First-principles data

We ran rev-vdW-DF2 on the Si-terminated ZrSi$_{2}$(021) surface covered by a layer of O atoms (axes c < a < b, 4.9 O atoms/nm²) (remark: this method missed its lab check on pure metals) and found that its average adsorption energy per O atom relative to H$_{2}$O(g) − H$_{2}$(g), negative if exothermic is -1.30 eV.